Computed values

reaction Mo(Cp)* + O* → Mo* + cyclo[CH(O)CHCHCHCH]* on Mo(110) / RPBE//rev-vdW-DF2 (remark: the saddle has no imaginary mode on a rigid slab; the saddle is only one stage's, and another may be higher; a lower path, on which other bonds change too, may exist; the barrier may be far too high, as the path may not begin at the reactant's lowest pose; DFT didn't follow the whole path) / activation barrier from reactants adsorbed at infinite separation: 2.32 eV
Rh(C₂H₅)(CO)₂* + H* → Rh(CO)₂* + C₂H₆* step on the (111) surface of Rh / rev-vdW-DF2 (remark: this method missed its lab check) / activation barrier from reactants adsorbed at infinite separation: 1.16 eV
reaction Ru(tmm)* + O* → Ru(CH2C(CH)CH2)* + OH* on Ru(10-15), tmm: trimethylenemethane / rev-vdW-DF2 (remark: this method missed its lab check) / activation barrier from reactants adsorbed at infinite separation: 1.80 eV
reaction CH₃CH₂OH* + F* → CH₃CH₂O* + HF* on Ir(111) precovered with 11.6 F per nm², 1.03 nm² surface supercell / RPBE//rev-vdW-DF2 (remark: only an estimate, as no saddle converged) / activation barrier from reactants adsorbed at infinite separation: 0.29 eV / transition-state destabilization relative to the clean surface, both energies referenced to the gas (positive = less stable): -0.45 eV